PBEsol+SOC predicts that FeCo4Al3 (space group P4/mmm, #123) has a net magnetic moment of 0.64 μB per atom.
PBEsol gives TaCo5 (space group Cmmm, #65) a net magnetic moment of 0.78 μB per atom.
PBEsol predicts that Sr3EuMg4Bi8 (space group Amm2, #38) has a net magnetic moment of 0.43 μB per atom.
r2SCAN gives the Cs2CuMnCl6(100) surface (space group I4/mmm, #139) (d_slab = 14.4 Å) a net magnetic moment of 0.40 μB per atom.
r2SCAN gives the (110) surface of FePt2Zn (space group P4/mmm) (7.8 Å film) a net magnetic moment of 0.92 μB per atom.
PBEsol predicts that the RhCoPt2(11-20) surface (space group R-3m, #166) (d_slab = 6.7 Å) has a net magnetic moment of 0.64 μB per atom.
vdW-DF2 predicts that the (100) surface of Ru2Ir3Co2 (space group C2/m) (13.0 Å film) has a net magnetic moment of 0.44 μB per atom.
HISS gives BaNbRhO6 (space group P312, #149) a net magnetic moment of 0.22 μB per atom.